DFT results

Within HSE06, near-interfacial oxygen vacancy in the Al2SiO5/GaN(0001) system (at 3.7 Å from interface 2 into amorphous Al2SiO5 (GaN (000-1), N face, against Al2SiO5), site bonded to 1 Al plus 1 Si) (remark: one site in one model; one charge is only metastable; includes a wider rearrangement of the stack; not converged with the cell's size; a lower structure may be missing; this method missed its lab check) is found to have a thermodynamic charge transition level ε(+2/+1) referenced to the GaN valence band maximum of 3.64 eV, an E_CBM(GaN) − ε(+2/+1) of -0.43 eV, an Et − Ev (+2/+1), a-Al2SiO5 of 4.54 eV and an energy from the +2/+1 transition level up to the amorphous Al2SiO5 CBM of 1.18 eV.